{"compound": "LaZn2GaAl", "space_group": "Imm2", "method": "DFT (LDA)", "formation energy per atom [eV per atom]": -0.52}
{"compound": "hexagonal C2CuGaHf4", "space_group": "P-6m2, No. 187", "method": "DFT-PBEsol", "formation energy per atom [eV per atom]": -0.63}
{"compound": "cubic NiV", "space_group": "Pm-3m, No. 221", "method": "DFT-r2SCAN", "remark": "doubtful", "formation energy per atom [eV per atom]": -0.05}
{"compound": "tetragonal BaPtTe", "space_group": "I41md, No. 109", "method": "PET-OMat-S (machine-learned potential)", "formation energy per atom [eV per atom]": -1.12}
{"compound": "NiAu2Sn2", "space_group": "P-6m2", "method": "MS2", "remark": "doubtful: it includes the strain energy of another functional's geometry", "formation energy per atom [eV per atom]": -0.18}
{"compound": "Mg2Ag6B", "space_group": "Fm-3m", "method": "DFT-HSE06", "formation energy per atom [eV per atom]": 0.13}
{"compound": "orthorhombic Na3NbS2Se2", "space_group": "Fmm2, No. 42", "method": "PET-OMAD-S (machine-learned potential)", "formation energy per atom [eV per atom]": -1.01}
{"compound": "PbCu2O3", "space_group": "Cmmm", "method": "DFT-PBEsol", "formation energy per atom [eV per atom]": -0.68}
{"compound": "tetragonal C2Hf3N2Ta", "space_group": "P4/mmm, No. 123", "method": "PET-OMat-S (machine-learned potential)", "formation energy per atom [eV per atom]": -1.32}
{"compound": "rhombohedral La4O9Sr3", "space_group": "R32, No. 155", "method": "MACE-MPA-0 (machine-learned potential)", "formation energy per atom [eV per atom]": -3.23}
{"compound": "orthorhombic Al2AsGaInSb3", "space_group": "Amm2, No. 38", "method": "PET-MAD-S 1.6 (machine-learned potential)", "formation energy per atom [eV per atom]": -0.25}
{"compound": "monoclinic Br4Cl2CsInZn", "space_group": "C2, No. 5", "method": "DFT-HSE06", "formation energy per atom [eV per atom]": -1.33}
{"compound": "NbVMo2", "space_group": "Imm2", "method": "DFT-HSE06", "formation energy per atom [eV per atom]": -0.11}
{"compound": "AsSeI", "space_group": "P21/m", "method": "MACE-MPA-0+D3(BJ) (machine-learned potential)", "formation energy per atom [eV per atom]": -0.37}
{"compound": "tetragonal ILaO4Y2", "space_group": "P4/mmm, No. 123", "method": "DFT-r2SCAN", "formation energy per atom [eV per atom]": -3.44}
{"compound": "tetragonal S2SeTeZn4", "space_group": "I-4, No. 82", "method": "DFT-PBEsol", "formation energy per atom [eV per atom]": -0.66}
{"compound": "trigonal CaClNSr", "space_group": "P-3m1, No. 164", "method": "DFT (LDA)", "formation energy per atom [eV per atom]": -2.03}
{"compound": "trigonal AuY3Zn2", "space_group": "P-3m1, No. 164", "method": "SOGGA", "formation energy per atom [eV per atom]": -0.51}
{"compound": "trigonal KS2Y", "space_group": "P-3m1, No. 164", "method": "DFT (LDA)", "formation energy per atom [eV per atom]": -2.02}
{"compound": "tetragonal Br2CaClPb2Sb", "space_group": "P4/mmm, No. 123", "method": "DFT-HSE06", "formation energy per atom [eV per atom]": -1.05}
{"compound": "ZrRhPtIn", "space_group": "I-4m2", "method": "vdW-DF-cx", "remark": "doubtful: it includes the strain energy of another functional's geometry", "formation energy per atom [eV per atom]": -0.77}
{"compound": "rhombohedral Ag2I6KLa", "space_group": "R3, No. 146", "method": "r2SCAN+D3(BJ)", "remark": "doubtful: it includes the strain energy of another functional's geometry", "formation energy per atom [eV per atom]": -1.33}
{"compound": "tetragonal GeRu4SnZn2", "space_group": "P4/mmm, No. 123", "method": "SevenNet-l3i5 (machine-learned potential)", "formation energy per atom [eV per atom]": -0.09}
{"compound": "tetragonal Al3CuPt4", "space_group": "P4/mmm, No. 123", "method": "optB86b-vdW", "formation energy per atom [eV per atom]": -0.81}